{"formula": "NiAuSb4", "sg": "P4/mmm, #123", "xc": "PET-OMat-S (machine-learned potential)", "volume [Å³ per atom]": 25}
{"formula": "C5H4Cl2OS2", "sg": "C2/c, #15", "case": "on the lattice of C5H4Br2OS2", "xc": "rVV10", "bulk modulus [GPa]": 10}
{"formula": "Pb3MgSe4", "sg": "R-3m, #166", "xc": "HSE06 hybrid DFT", "calculated smallest direct gap [eV]": 0.939}
{"formula": "VPt2S6", "sg": "P-3m1, #164", "case": "at 8 GPa", "xc": "HSE12s", "largest spin moment on one atom [μB]": 1.335}
{"formula": "Ru2CoAgAl6", "sg": "Amm2, #38", "case": "at 5 GPa", "xc": "HSE06 hybrid DFT", "density of states within about 0.2 eV of the Fermi level [states/eV per atom]": 0.260}
{"formula": "Mg5RhAg", "sg": "P4/mmm, #123", "xc": "r2SCAN+SOC", "energy of formation [eV per atom]": -0.2}
{"formula": "C2H7N3O2", "sg": "P-1, #2", "xc": "rVV10", "mean electron mass [electron masses]": 3.35}
{"formula": "PbGa2", "sg": "I4/mmm, #139", "xc": "PET-OMat-S (machine-learned potential)", "bulk modulus [GPa]": 35}
{"formula": "AuCu", "sg": "Pm-3m, #221", "case": "+2.4% biaxial strain in the (001) plane", "xc": "r2SCAN meta-GGA", "density of states within about 0.2 eV of the Fermi level [states/eV per atom]": 0.293, "mean Fermi velocity [10⁵ m/s]": 10.93, "mean in-plane stress, positive in tension [GPa]": 0.138}
{"formula": "LaFe", "sg": "Cmcm, #63", "xc": "MACE-MPA-0 (machine-learned potential)", "energy of formation [eV per atom]": 0.1}
{"formula": "BaSrMg2In6", "sg": "C222, #21", "case": "-4.5% biaxial strain in the (001) plane", "xc": "TM", "density of states within about 0.2 eV of the Fermi level [states/eV per atom]": 0.355}
{"formula": "Ni3AgPb2Bi", "sg": "Cm, #8", "xc": "MACE-MPA-0 (machine-learned potential)", "bulk modulus [GPa]": 74}
{"formula": "SbCl5", "sg": "P21/c, #14", "xc": "optPBE-vdW", "hole mass (harmonic mean over directions) [m_e]": 2.340}
{"formula": "SbTeSe4", "sg": "C2/m, #12", "case": "C2/m order", "xc": "DFT-LDA", "density of states within about 0.4 eV of the Fermi level [states/eV per atom]": 0.374}
{"formula": "PtPdNiGa", "sg": "Pmmm, #47", "xc": "HSE06 hybrid DFT", "density of states within about 0.2 eV of the Fermi level [states/eV per atom]": 0.218, "spin polarisation near the Fermi level [%]": -22.27, "largest spin moment on one atom [μB]": 0.918}
{"formula": "Cd3HgZn3S7", "sg": "R3m, #160", "xc": "GGA-PBEsol", "energy of formation [eV per atom]": -0.6}